DFT results

## the reaction CH3CH2CH2CH2* → CH3CH2CHCH2* + H* on Ir(100)
r²SCAN+rVV10//rev-vdW-DF2 results
remark: not checked against measurements
reaction energy (each species adsorbed separately): -0.71 eV

## dissociation of adsorbed PF3 into adsorbed PF2 and F on Rh(100)
r²SCAN+rVV10//rev-vdW-DF2 results
remark: not checked against measurements
reaction energy (each species adsorbed separately): -0.06 eV